Simulation summary

tetragonal Pd5Ag (No. 123)
functional: r2SCAN
average volume per atom: 15.3 Å^3/atom